DFT results

Calculations on pseudowollastonite (calcium metasilicate) (space group C2/c, no. 15) with r²SCAN yield a strongest infrared line wavenumber of 1062 cm-1, an intensity of the strongest infrared line of 738 km/mol, a total IR intensity of 3222 km/mol and a highest longitudinal-optic (LO) polar mode frequency of 1171 cm-1.